DFT results

Within DFT (r2SCAN), brittle cleavage along a (111) sheet of V solutes occupying Al lattice sites in Al (Fm-3m) (3.63 V per nm² or 1 per 4 primitive cells of the plane, neutral cell, cut between atomic planes 2.30 Å apart) is found to have a rigid decohesion energy at an opening of 2.2 Å of 1.899 J/m² and an unrelaxed W_sep at large separation of 2.124 J/m².